With PBEsol, we obtain for Li on the Si site in orthorhombic SiS₂ (1 in 12) a M_tot per cell of 1 μ_B and a maximum atom-resolved spin moment of 0.503 μ_B. With HSE06, we obtain for a neutral Al-on-As antisite (site 2 of 2) in Al4PAs3 (I-42m) (64-atom cell) a M_tot per cell of 2 μ_B and a maximum atom-resolved spin moment of 0.166 μ_B. Calculations on Cl substituting for S in In6Se5S (P3m1) (1 in 4) with RS-DDH (remark: doubtful: a missing or small moment may come from starting with too little spin, or none) yield a M_tot per cell of 0.000 μ_B and a maximum atom-resolved spin moment of 0.000 μ_B. Calculations on W substituting for Sn in Ag2ZnSnS4 (I-42m) (1 in 4) with r²SCAN yield a M_tot per cell of 1.915 μ_B and a maximum atom-resolved spin moment of 1.033 μ_B. With r²SCAN, we obtain for Cu on the Ge site in thortveitite-type Sc₂Ge₂O₇ (C2/m) (25% Cu) a M_tot per cell of 3 μ_B and a maximum atom-resolved spin moment of 1.089 μ_B. Calculations on Bi on the Se site in Ag₃NO₃Se (R3c) (1 in 4) with mTASK yield a M_tot per cell of 1.001 μ_B and a maximum atom-resolved spin moment of 0.152 μ_B. Calculations on Au substituting for Si in 3C-SiC (F-43m) (1 in 27) with PBEsol (remark: doubtful) yield a M_tot per cell of 0.177 μ_B and a maximum atom-resolved spin moment of 0.022 μ_B. Calculations on a neutral interstitial H atom in MgZn₂Se₂Te (P2₁) (24-atom cell) with PBEsol (remark: doubtful) yield a M_tot per cell of 0.344 μ_B and a maximum atom-resolved spin moment of 0.037 μ_B. Calculations on a neutral Te-on-Sb antisite in SbTeI (C2/m) (36-atom cell) with rVV10 (remark: doubtful) yield a M_tot per cell of 0.243 μ_B and a maximum atom-resolved spin moment of 0.062 μ_B. Calculations on Pt substituting for Al in FeAl (Pm-3m) (1 in 16) with TM (remark: doubtful) yield a M_tot per cell of 8.751 μ_B. With PBEsol+D3(BJ), we obtain for S on the Br site in KSrBrI₂ (Cmcm) (25% S) a M_tot per cell of 1 μ_B and a maximum atom-resolved spin moment of 0.412 μ_B. Calculations on Zn substituting for In in InFeB2O6 (R-3) (1 in 4) with HISS (remark: not the ground state) yield a M_tot per cell of 19 μ_B and a maximum atom-resolved spin moment of 4.301 μ_B. Calculations on Se substituting for Cl in KAgRuCl6 (P312) (16.7% Se) with LAK yield a M_tot per cell of 1 μ_B and a maximum atom-resolved spin moment of 0.873 μ_B. With HSEsol, we obtain for Se on the S site (4-fold site) in BaCe₂ZnS₅ (I4/mcm) (1 in 20) a M_tot per cell of 8 μ_B and a maximum atom-resolved spin moment of 0.970 μ_B. Calculations on Al on the Si site (site 1 of 2) in keatite (SiO₂) (1 in 12) with AM05 yield a M_tot per cell of 1 μ_B and a maximum atom-resolved spin moment of 0.153 μ_B. Calculations on Te on the P site (site 3 of 3) in Al₃NP₂ (P4̄m2) (1 in 16) with PBEsol+D3 (remark: doubtful) yield a M_tot per cell of 0.067 μ_B and a maximum atom-resolved spin moment of 0.003 μ_B. Calculations on Au on the Si site in pyrite-type SiN₂ (1 in 8) with r²SCAN+SOC yield a M_tot per cell of 0.992 μ_B, a maximum atom-resolved spin moment of 0.353 μ_B and a magnitude of the largest atomic orbital magnetic moment of 0.038 μ_B. With r²SCAN, we obtain for Ce on the Ca site in PbCl2-type CaF₂ (1 in 8) a M_tot per cell of 2 μ_B and a maximum atom-resolved spin moment of 1.585 μ_B. With r²SCAN, we obtain for Sb substituting for S (site 2 of 2) in CsScS2 (R3m) (1 in 14) a M_tot per cell of 1 μ_B and a maximum atom-resolved spin moment of 0.395 μ_B. Calculations on Mg on the Li site in LiSr₃TaO₆ (R3̄c) (1 in 4) with PBEsol (remark: doubtful: the moment doesn't fit the electron count, so bands are partly filled on this k-mesh) yield a M_tot per cell of 0.585 μ_B and a maximum atom-resolved spin moment of 0.047 μ_B. With vdW-DF-cx, we obtain for Nb substituting for Si in Ba3SiO5 (I4/mcm) (1 in 4) a M_tot per cell of 1 μ_B and a maximum atom-resolved spin moment of 0.377 μ_B. Calculations on Zr on the Cd site in greenockite (CdS) (1 in 18) with LDA (remark: doubtful: the moment doesn't fit the electron count, so bands are partly filled on this k-mesh) yield a M_tot per cell of 1.745 μ_B and a maximum atom-resolved spin moment of 0.975 μ_B. With TASK, we obtain for Ti on the Ta site in Li₂TaBiO₆ (R3) (1 in 4) a M_tot per cell of 1 μ_B and a maximum atom-resolved spin moment of 0.225 μ_B. With r²SCAN, we obtain for Co on the Pt site in Pt₂Pd (I4/mmm) (1 in 18) (remark: doubtful) a M_tot per cell of 6.44 μ_B. Calculations on a neutral Cd vacancy in ordered Cd₀.₅Zn₀.₅S₀.₂₅Se₀.₇₅ (Amm2) (32-atom cell) with r²SCAN (remark: doubtful: the moment doesn't fit the electron count, so bands are partly filled on this k-mesh) yield a M_tot per cell of 0.875 μ_B and a maximum atom-resolved spin moment of 0.212 μ_B. Calculations on a neutral Ga vacancy (site 2 of 2) in CdGa₄O₇ (C2/c) (24-atom cell) with LDA yield a M_tot per cell of 3 μ_B and a maximum atom-resolved spin moment of 0.810 μ_B. With LDA, we obtain for Pb substituting for Al (site 2 of 6) in Al6BAs7 (R3m) (1 in 24) (remark: doubtful) a M_tot per cell of 0.000 μ_B and a maximum atom-resolved spin moment of 0.000 μ_B. Calculations on Ga substituting for Nb in fergusonite LaNbO4 (C2/c) (1 in 4) with LDA yield a M_tot per cell of 2 μ_B and a maximum atom-resolved spin moment of 0.473 μ_B. Calculations on Si on the N site (site 1 of 7) in Ga₆AlN₇ (R3m) (4.76% Si) with optB86b-vdW (remark: doubtful: the moment doesn't fit the electron count, so bands are partly filled on this k-mesh) yield a M_tot per cell of 0.750 μ_B and a maximum atom-resolved spin moment of 0.137 μ_B. Calculations on La on the Ba site (site 2 of 4) in Ba₅CrN₅ (C2/m) (1 in 20) with optPBE-vdW yield a M_tot per cell of 0.999 μ_B and a maximum atom-resolved spin moment of 0.039 μ_B. With r²SCAN+rVV10, we obtain for Mg on the Ni site in trirutile NiTa₂O₆ (1 in 4) a M_tot per cell of 6 μ_B and a maximum atom-resolved spin moment of 1.687 μ_B. Calculations on Mn on the Cu site (next to 6 Cu and 6 Ir) in Ir₃PtCu₄ (C2/m) (1 in 16) with r²SCAN (remark: doubtful) yield a M_tot per cell of 1.183 μ_B.